formula, space group, functional, remark, result, observed
PbCrNbO6, P-31c, r²SCAN+U, -, Cr–O nearest-neighbor distance 1.98 Å; Nb–O nearest-neighbor distance 1.98 Å; Pb–O nearest-neighbor distance 2.20 Å, -
orthorhombic Ca3Ni, Pnma, r2SCAN, -, ΔEf -0.06 eV atom⁻¹, -
tetragonal Ba2LuUO6, I4/m, HSE06, -, computed band gap 4.06 eV, -
rhombohedral (NH4)4Rh(NO3)Cl6, R32, r²SCAN+rVV10, -, ΔEf -0.70 eV atom⁻¹, -
cubic LaYRh4, F-43m, r2SCAN, -, computed band gap 0.00 eV, -
3R beta-CuSCN, R3m, r2SCAN, -, electric field gradient Vzz at N -3.56 ×10²¹ V/m²; EFG asymmetry parameter η at the N site 0.00; size of the N NMR quadrupolar coupling CQ 1.76 MHz; highest N NQR frequency 1.32 MHz; electric field gradient Vzz at S 21.4 ×10²¹ V/m²; EFG asymmetry parameter η at the S site 0.00, -
monoclinic RuTa2(P2O7)3, P21/c, HSE06, -, computed lowest direct bandgap 1.32 eV; computed band gap including spin-orbit coupling 1.15 eV; computed minimum vertical band gap in the presence of SOC 1.17 eV, -
hexagonal NaHgIn, P-6m2, r2SCAN, -, ρλ along the worst axis 19.1 ×10⁻¹⁶ Ω m², -
monoclinic Sc2CuZn2, C2/m, r2SCAN, "metallic, and in good metals electrons carry most of the heat", Pugh ratio (K/G) 3.54; longitudinal speed of sound 4.71 km/s; shear-wave speed cs 2.14 km/s; average sound speed v_avg 2.41 km/s; Debye temperature 276 K; minimum lattice thermal conductivity 0.74 W/(m K), -
Cu3Mn4ThO12, Im-3, r²SCAN+U, -, volume magnetization μ0M 0.64 T; spin polarization at the Fermi level 100 %, "saturation moment per atom 0.47 μB (perovskite-like, powder, neutron diffraction)"
orthorhombic Sc3CrB7, Cmcm, r2SCAN, -, average Bader volume of Sc 9.7 Å3; average Bader volume of Cr 9.1 Å3; average Bader volume of B 10.2 Å3, -
orthorhombic EuMgSi, Pnma, r2SCAN, -, stiffness coefficient c11 99.3 GPa; stiffness coefficient c12 24.7 GPa; stiffness coefficient c13 27.6 GPa; stiffness coefficient c22 101 GPa; stiffness coefficient c23 40.4 GPa; stiffness coefficient c33 69.7 GPa, -
tetragonal Ca2Rh4PdSb3, P-4m2, r2SCAN, -, stiffness coefficient c11 138 GPa; stiffness coefficient c12 83.8 GPa; stiffness coefficient c13 115 GPa; stiffness coefficient c33 171 GPa; stiffness coefficient c44 28.7 GPa; stiffness coefficient c66 40.6 GPa, -
orthorhombic RbCuHfTe2Se, Cmcm, r²SCAN+rVV10, -, ΔEf -1.03 eV atom⁻¹, -
monoclinic UTiO5, C2/c, r²SCAN shifted to the HSE06 gap + spin-orbit coupling, -, index of refraction for 589 nm light polarized perpendicular to the bc-plane 2.36; refractive index along the b axis at 589 nm 2.45; refractive index nc at 589 nm 2.51, -
Zr6NiZn2, P-62m, r2SCAN, -, real part of the dielectric function at 633 nm 0.86; imaginary part of the dielectric function at 633 nm 26, -